Calculated properties

| crystal | symmetry | method | static dielectric constant ε0 |
|---|---|---|---|
| CsLiI2 | P4/nmm, No. 129 | r²SCAN | 7.9 |